Calculated properties

compound & symmetry & system & theory & remark & result \\
\hline
orthorhombic Co5V(100) slab & Cmmm & t_film = 8.7 Å & r2SCAN meta-GGA & doubtful & density of states within about 0.2 eV of the Fermi level 0.793 states/eV per atom; spin polarisation near the Fermi level -45.75 %; largest spin moment on one atom 1.951 μB \\
monoclinic Al3Ni7 & C2/m & neutral aluminum-site vacancy (next to 2 Al and 10 Ni), nickel-rich, 30 atoms/cell & TM & doubtful: it includes the strain energy of another functional's geometry & formation energy 1.94 eV \\
monoclinic MoTa2 & C2/m & substitutional iron on the molybdenum site, on 1 of 12 sublattice sites & r2SCAN meta-GGA & - & substitution energy 0.88 eV \\
SrCF & C2/m & (010) surface, 8.1 Å film & r2SCAN meta-GGA & - & electron affinity 1.09 eV \\
HfZr4MoN6 & P3m1 & O substituting for N (site 4 of 6), 1 in 24 & GGA-PBEsol & - & density of states within about 0.4 eV of the Fermi level 0.412 states/eV per atom \\
trigonal sodium bismuthide (Na3Bi) & P-3c1 & substitutional silicon on the bismuth site, on 1 of 6 sublattice sites & HSE06 hybrid DFT & doubtful: differences from other cells or methods may come from unequal k-meshes, smearings or other settings & largest spin moment on one atom 0.207 μB \\
hexagonal VTi3C2 & P63/mmc & neutral interstitial nitrogen, 48-atom supercell & r2SCAN meta-GGA & doubtful: the cells may differ in a second way, such as a distortion that only some of them made, so their differences needn't come from the stated change & density of states within about 0.4 eV of the Fermi level 0.610 states/eV per atom \\
orthorhombic AlCu5Ag6 & Amm2 & neutral interstitial boron, 36-atom supercell & BLYP & - & density of states within about 0.4 eV of the Fermi level 0.296 states/eV per atom \\
orthorhombic ordered Sn0.125Ge0.125Si0.75 & Amm2 & - & HSE06 hybrid DFT & - & calculated widest gap near the Fermi level 0.680 eV; calculated gap between filled and empty levels 0.680 eV \\
SrZn2InGa & Imm2 & (010) surface, 8.7 Å film & r²SCAN+D4 & - & density of states within about 0.2 eV of the Fermi level 0.430 states/eV per atom \\
monoclinic In2Cu2SiS6 & Cc & neutral copper-site vacancy (site 1 of 2), 44-atom supercell & HSE06 hybrid DFT & - & calculated widest gap near the Fermi level 1.448 eV; calculated gap between filled and empty levels 0.000 eV; largest spin moment on one atom 0.255 μB \\
hexagonal Bi3Ga3Sc10 & P-62m & - & r²SCAN+SOC & - & density of states within about 0.4 eV of the Fermi level 0.694 states/eV per atom \\
Cr3Si-type triniobium aluminide & - & substitutional rhodium on the aluminum site, on 1 of 8 sublattice sites & r2SCAN meta-GGA & - & lattice constant a 5.177 Å; mean distance from the doped site to its 12 nearest neighbours 2.892 Å; change in volume per atom -0.357 % \\
cubic Sn2La6NO & Fm-3m & substitutional aluminum on the tin site, on 1 of 8 sublattice sites & HSE06 hybrid DFT & - & density of states within about 0.4 eV of the Fermi level 0.564 states/eV per atom \\
cubic cesium hexabromouranate(IV) (Cs2UBr6) & Fm-3m & (111) surface plane, t_film = 19.1 Å & r2SCAN meta-GGA & - & largest spin moment on one atom 2.088 μB \\
hexagonal TbH3O3(0001) slab & - & t_film = 8.8 Å & GGA-PBEsol & - & net magnetic moment 0.86 μB/atom \\
monoclinic AlInMg3N4 & Cc & neutral nitrogen-site vacancy (next to 1 Al, 1 In and 4 Mg), relative to the pure elements, supercell of 36 atoms & GGA-PBEsol & - & formation energy 2.28 eV \\
trigonal Sn6Cu4AuCo(10-10) slab & P-3m1 & t_film = 10.6 Å & HSE06 hybrid DFT & - & work function 4.31 eV \\
rhombohedral Ga5Zn3 & R-3m & substitutional silver on the zinc site, on 1 of 12 sublattice sites & MACE-MPA-0 (machine-learned potential) & - & substitution energy -0.06 eV \\
rhombohedral In5NP3As & R3m & - & GGA-PBEsol & - & elastic constant C44 26.39 GPa; Poisson's ratio (Hill average) 0.316; Vickers hardness (empirical estimate) 4.380 GPa; longitudinal speed of sound in a polycrystal 4.526 km/s; transverse speed of sound in a polycrystal 2.347 km/s; elastic Debye temperature 271.8 K \\
tetragonal ordered Ga0.6Al0.4As0.4Sb0.6(100) slab & I-4m2 & t_film = 8.4 Å & GGA-PBEsol & doubtful: the cells may differ in a second way, such as a distortion that only some of them made, so their differences needn't come from the stated change & surface energy 0.61 J/m2 \\
Cs2ScCoBr6 & P-3m1 & - & DFT-LDA & - & largest spin moment on one atom 1.944 μB \\
monoclinic ZnSb2 & P21/c & - & r²SCAN+D3(BJ)+SOC & doubtful: it includes the strain energy of another functional's geometry & formation energy -0.04 eV/atom \\
cubic BiZnCu(110) slab & F-43m & t_film = 10.9 Å & HISS & - & density of states within about 0.2 eV of the Fermi level 0.267 states/eV per atom \\